Formula & Space group & System & Theory & Mean nearest-neighbour distance [Å] & Slab thickness between the outermost nuclei [Å] & Separation of the closest pair of atoms [Å] \\
\hline
VO₂ & #2 & (100) facet, 13.8 Å film & DFT-r2SCAN & 1.734 & 12.02 & 1.664 \\
Ga2AlB2As5 & Cm & (010) surface, 7.4 Å film & DFT-HSE06 & 2.203 & 6.684 & 2.029 \\
Co₂CuSrF₈ & #65 & (010) facet, 3.6 Å film & DFT-r2SCAN & 2.017 & 2.499 & 1.935 \\
AlHf₄C₂Se & #187 & (11-20) facet, 6.6 Å film & DFT-r2SCAN & 2.305 & 5.944 & 2.150 \\
CuCaAs & #189 & (10-10) facet, 11.7 Å film & DFT-r2SCAN & 2.645 & 10.91 & 2.503 \\
Cu₂CaP₂ & #129 & (100) facet, 6.0 Å film & DFT-r2SCAN & 2.464 & 4.419 & 2.295 \\
MoZrGe & #62 & (001) facet, 8.3 Å film & DFT-r2SCAN & 2.643 & 6.615 & 2.569 \\
ordered TlBr₀.₈I₀.₂ & #12 & (110) facet, 8.9 Å film & DFT-HSE06 & 3.126 & 8.075 & 2.999 \\